With r2SCAN ΔSCF on r2SCAN+rVV10 geometries, we obtain for a C atom (bonded to 3 H and C; one of 3 alike) of intact adsorbed dicobalt hexacarbonyl tert-butylacetylene on uncovered (0001) face of ruthenium (surface coverage 0.63 nm⁻²) (remark: its lab check passed, but had no case like this; partly dissociated, with a bond stretched by over 18%; a charge-transfer final state, so the main line may lie higher) a C 1s BE (vs. E_F, one-point calibration to experiment) of 283.93 eV.

With rev-vdW-DF2//r2SCAN+rVV10, we obtain for the etch step CF3I(g) → CF3 (on 1 Ga) + I (on 1 Ga), where the CF3 is held only through its F, with no bond from its C to the surface (CF3I breaking its C-I bond) on pristine GaN(10-10) (A_cell = 0.99 nm²) (remark: not checked against measurements; a far lower form of the product probably exists) a reaction energy from separated reactants to product of 0.58 eV.

Calculations on a Ga atom (with a share of the trapped electrons; neighbours O at 1.85, 1.96 and 2.31 Å; nearest metal Zn at 2.47 Å; 2.63 Å from the defect) at an O vacancy holding one H (charge -1; as H on metal; the missing O was bonded to 2 Ga and 1 Zn; nearest metals Ga at 1.9 Å, Zn at 2.1 Å, Ga at 2.6 Å, Zn at 3.0 Å and Zn at 3.1 Å) in amorphous Ga-Zn oxide (Ga:Zn = 1:1) with HSE06 on r2SCAN geometries (remark: such values missed their lab check; a learned potential made the glass; metals trap two of the electrons) yield a ⁷¹Ga quadrupolar coupling constant C_Q of -40.5 MHz and an EFG asymmetry parameter η of 0.84.

With hybrid DFT (HSE06), we obtain for the O-H pair (O_C–H_i) in 4H-SiC (cubic-like C lattice site (k), N↑ − N↓ = 0 at charge +1 and 1 at charge 0 (moments in μB), local-minimum but not lowest-energy structure at charge +1) (remark: such energies were too low in their lab check) a Franck-Condon photoionization energy for electron release from charge 0 of 0.69 eV and a classical (Franck-Condon) emission energy for radiative hole capture at charge 0 of 2.45 eV.